Computed values

mBEEF run on MAX-phase niobium gallium carbide, biaxially strained by +1.5% in the (0001) plane finished: atomic volume = 14.5 Å³ per atom
r2SCAN+D4+SOC run on tetragonal Ca4BiSe2I (#139) finished: atomic volume = 29.8 Å³ per atom
rVV10 run on ZrSn2S3Se3 (P3m1) (remark: without LO-TO splitting) finished: highest phonon wavenumber at q = 0 (without LO–TO splitting) = 302 cm-1
r2SCAN+D3(BJ) run on TaZr2Se6 (P-3m1) finished: lowest zone-center optical phonon frequency (negative if imaginary) = 21.04 cm-1
HSE run on Ti2TaMo3 (Cmmm), -1% uniaxial strain along [100] finished: density of states within about 0.2 eV of the Fermi energy = 1.195 states/eV per atom
MACE-MPA-0+D3(BJ) (machine-learned potential) run on 3R-WS2 (R3m), +4.5% shear strain between [11-20] and [0001] finished: energy relative to the unstrained structure = 1.348 meV atom⁻¹, shear stress τ = 0.657 GPa
Tersoff (force field) run on rhombohedral ordered Si0.25Ge0.75 (#160) finished: lowest zone-center optical phonon frequency (negative if imaginary) = 80.04 cm-1
PET-OMat-S (machine-learned potential) run on orthorhombic ZrV3B4 (#25) finished: atomic volume = 10.3 Å³ per atom
GGA-PBEsol run on CaAg2S2 (P-3m1) finished: density = 5.362 g/cm³, mean nearest-neighbour distance = 2.633 Å, a-axis length = 4.129 Å, lattice parameter c = 6.712 Å, ⟨d⟩ from the Ca site to its 6 NNs = 2.829 Å
r²SCAN run on hexagonal Nb3Co2Mg3 (#189) (remark: without LO-TO splitting) finished: highest phonon wavenumber at q = 0 (without LO–TO splitting) = 339 cm-1
r2SCAN+rVV10 run on BaCdIn3 (I4mm) finished: E_form = -0.49 eV atom⁻¹
r²SCAN run on trigonal ScGaAlN3 (#156), biaxially strained by -0.75% in the (0001) plane finished: a-axis length = 3.004 Å, lattice parameter c = 7.365 Å, density = 5.300 g/cm³, mean nearest-neighbour distance = 2.100 Å, shortest bond length from Al to its first coordination sphere = 2.071 Å, maximum first-shell bond length around aluminum = 2.071 Å
PET-OMAD-S (machine-learned potential) run on Ta2TiC3 (I4/mmm) finished: isotropic shear modulus μ (Hill approximation) = 169.9 GPa, polycrystalline Young's modulus (Hill) = 426.8 GPa, elastic stiffness c11 = 508.6 GPa, elastic stiffness c12 = 246.3 GPa, elastic stiffness c13 = 123.7 GPa, elastic stiffness c33 = 618.1 GPa
evGW0@r2SCAN run on trigonal HfSnS4 (#156), biaxially strained by +1.5% in the (0001) plane finished: calculated electronic band gap = 2.27 eV
LDA run on tetragonal ZrAlC2 (#123) finished: atomic volume = 11.2 Å³ per atom
LDA run on NaCuHgSnSe4 (I-4) finished: calculated electronic band gap = 0.00 eV
HSEsol run on trigonal MgCdSTe (#156) finished: calculated electronic band gap = 1.47 eV
r2SCAN+D3(BJ) run on BiSbOS2 (P4/nmm), +3% biaxial strain in the (001) plane finished: lattice strain Δd/d0 of the (001) planes = -2.066 %
SG4 run on Ca2MgCdO4 (Cmmm) finished: one-third of the trace of the high-frequency dielectric tensor = 4.459, static refractive index n(0) averaged over directions = 2.112
HSE run on ZnIn2SnN4 (I-4), +6.75% shear strain between [100] and [001] finished: calculated electronic band gap = 0.67 eV
GGA-PBEsol run on orthorhombic CdPbSnS3 (#31) finished: atomic volume = 23.1 Å³ per atom
GGA-PBEsol run on β-zirconium monosilicide finished: density of states within about 0.2 eV of the Fermi energy = 0.282 states/eV per atom, mean Fermi velocity ⟨vF⟩ = 4.998 10⁵ m/s, free-carrier plasma energy averaged over all directions = 3.634 eV, directionally averaged resistivity–mean free path product = 23.04 10⁻¹⁶ Ω m²
GGA-PBEsol run on tetragonal GdIr2Ga2 (#139), under uniaxial strain of +2% in the [001] direction finished: magnetic moment = 1.42 μB/atom
GGA-PBEsol run on tetragonal TaVIr2 (#119) finished: atomic volume = 14.6 Å³ per atom